Computed values

- Ba3Si6O9N4 in P3, at 300 K: r²SCAN 100 × F_cubic/F_harmonic at classical thermal displacements 13, percentage contribution of four-phonon processes to the scattering of heat-carrying phonons 6, percentage contribution of tunneling to thermal conductivity 9
- Sc2SrSi3O10 in P2_1/m, evaluated at temperature T = 600 K: r²SCAN 100 × F_cubic/F_harmonic at classical thermal displacements 20, percentage contribution of four-phonon processes to the scattering of heat-carrying phonons 12, percentage contribution of tunneling to thermal conductivity 26
- TlSr2NbO6 in P21/c, at 300 K: r²SCAN 100 × F_cubic/F_harmonic at classical thermal displacements 16, percentage contribution of four-phonon processes to the scattering of heat-carrying phonons 9, percentage contribution of tunneling to thermal conductivity 19
- CuErBaS3 in Cmcm, evaluated at temperature T = 300 K: r²SCAN 100 × F_cubic/F_harmonic at classical thermal displacements 19, percentage contribution of four-phonon processes to the scattering of heat-carrying phonons 16, percentage contribution of tunneling to thermal conductivity 5
- Mg14NiMnO16 in P4/mmm, at 300 K: r2SCAN+U 100 × F_cubic/F_harmonic at classical thermal displacements 13, percentage contribution of four-phonon processes to the scattering of heat-carrying phonons 5
- MnCuAsS4 in Imma, evaluated at temperature T = 300 K: r²SCAN 100 × F_cubic/F_harmonic at classical thermal displacements 19, percentage contribution of four-phonon processes to the scattering of heat-carrying phonons 9, percentage contribution of tunneling to thermal conductivity 11
- CaZn2P2 in P-3m1, at 600 K: r²SCAN 100 × F_cubic/F_harmonic at classical thermal displacements 30, percentage contribution of four-phonon processes to the scattering of heat-carrying phonons 13, percentage contribution of tunneling to thermal conductivity 6
- Zn2TiF8 in C2/m, at 300 K: r²SCAN 100 × F_cubic/F_harmonic at classical thermal displacements 20, percentage contribution of four-phonon processes to the scattering of heat-carrying phonons 17, percentage contribution of tunneling to thermal conductivity 18
- CaLaAl3O7 in Cmm2, at 300 K: r²SCAN 100 × F_cubic/F_harmonic at classical thermal displacements 15, percentage contribution of four-phonon processes to the scattering of heat-carrying phonons 23, percentage contribution of tunneling to thermal conductivity 34
- TaCoSr2O6 in Fm-3m, evaluated at temperature T = 300 K: r2SCAN+U 100 × F_cubic/F_harmonic at classical thermal displacements 13, percentage contribution of four-phonon processes to the scattering of heat-carrying phonons 18, percentage contribution of tunneling to thermal conductivity 8
- Sm3WO9B in P6_3, evaluated at temperature T = 300 K: r²SCAN 100 × F_cubic/F_harmonic at classical thermal displacements 14, percentage contribution of four-phonon processes to the scattering of heat-carrying phonons 6, percentage contribution of tunneling to thermal conductivity 14
- Al5C3N in P63/mmc, at 300 K: r²SCAN 100 × F_cubic/F_harmonic at classical thermal displacements 13, percentage contribution of four-phonon processes to the scattering of heat-carrying phonons 4, percentage contribution of tunneling to thermal conductivity 4
- SrPdP2O8 in C2/c, evaluated at temperature T = 600 K: r²SCAN 100 × F_cubic/F_harmonic at classical thermal displacements 20, percentage contribution of four-phonon processes to the scattering of heat-carrying phonons 19, percentage contribution of tunneling to thermal conductivity 30
- Mg2SiSe4 in Pnma, evaluated at temperature T = 600 K: r²SCAN 100 × F_cubic/F_harmonic at classical thermal displacements 25, percentage contribution of four-phonon processes to the scattering of heat-carrying phonons 12, percentage contribution of tunneling to thermal conductivity 20
- SnCr4Se8 in R-3m, evaluated at temperature T = 300 K: r²SCAN 100 × F_cubic/F_harmonic at classical thermal displacements 23, percentage contribution of four-phonon processes to the scattering of heat-carrying phonons 9, percentage contribution of tunneling to thermal conductivity 7
- cristobalite-type boron arsenate, evaluated at temperature T = 600 K: r²SCAN 100 × F_cubic/F_harmonic at classical thermal displacements 18, percentage contribution of four-phonon processes to the scattering of heat-carrying phonons 18, percentage contribution of tunneling to thermal conductivity 2